Calculated properties

At the PBEsol ΔSCF on r²SCAN+rVV10 geometries level, a C atom (in a molecule with no bond to the surface; bonded to 2 H, C and Ru) of intact adsorbed RuCpEt(CO)2 on amorphous SiO2 with 4.1 OH groups/nm² (0.69 nm⁻² coverage) (remark: its lab check passed, but had no case like this; one small patch, and a learned potential made the glass; the surface is metastable, as it has a lower form) shows a C 1s binding energy (referenced to the vacuum level of the adsorbate-free surface, calibrated to one measured line) of 288.95 eV.
At the HSE06 ΔSCF on r²SCAN+rVV10 geometries level, a C atom (in CH3; bonded to 3 H, and to Al of the surface) of reacted AlMe3 (split into C2H6Al (on Al and O) and CH3 (on Al)) on bare amorphous Al2O3 (coverage 0.90 per nm²) (remark: its lab check passed, but had no case like this; one small patch, and a learned potential made the glass; other products may be lower) shows a C 1s binding energy (referenced to the vacuum level of the adsorbate-free surface, calibrated to one measured line) of 288.83 eV.
At the r²SCAN ΔSCF on r²SCAN+rVV10 geometries level, a C atom (in C4H10Al; bonded to 2 H, C and Al; one of 2 alike) of the adsorbed product of the step Si-H* + AlEt3 → Si-AlEt2* + C2H6 on Si(100)-(2×1), with one H on each dimer atom (coverage 0.85 per nm²) (remark: its lab check passed, but had no case like this; the product may have lower forms) shows a C 1s binding energy (referenced to the vacuum level of the adsorbate-free surface, calibrated to one measured line) of 288.32 eV.
At the r²SCAN ΔSCF on r²SCAN+rVV10 geometries level, a C atom (in CH3O; bonded to 3 H and O) of reacted HCHO (turned into CH3O (with H from the slab, on Ru)) on (0001) surface of ruthenium with every fcc hollow occupied by one hydrogen atom (0.99 nm⁻² coverage) (remark: other products may be lower) shows a C 1s BE (vs. EF, one-point calibration to experiment) of 286.01 eV.
According to PBEsol ΔSCF on r²SCAN+rVV10 geometries, a C atom (bonded to 2 H, C and Al; C-C 1.53 Å, C-Al 2.03 Å) of intact adsorbed AlEt3 on Mo(110) slab with a p(2×1) array of O adatoms in threefold-coordinated hollows (½ monolayer) (0.89 nm⁻² coverage) (remark: its lab check passed, but had no case like this; at best metastable, as a reacted form is lower) has a C 1s BE (vs. EF, one-point calibration to experiment) of 283.14 eV.
According to r²SCAN ΔSCF on r²SCAN+rVV10 geometries, a C atom (bonded to 2 H and 2 C; one of 4 alike) of intact adsorbed HexSH on amorphous HfO2 with 6.7 OH groups/nm² (0.84 nm⁻² coverage) (remark: its lab check passed, but had no case like this; one small patch, and a learned potential made the glass) has a C 1s binding energy (referenced to the vacuum level of the adsorbate-free surface, calibrated to one measured line) of 289.21 eV.
At the PBEsol ΔSCF on r²SCAN+rVV10 geometries level, a C atom (bonded to 3 H and N; C-N 1.46 Å) of intact adsorbed SiMe3(NMe2) on p(2×2)-O/Ir(111) (0.25 ML, fcc hollow) (0.98 nm⁻² coverage) (remark: its lab check passed, but had no case like this; at best metastable, as a reacted form is lower) shows a C 1s BE (vs. EF, one-point calibration to experiment) of 285.29 eV.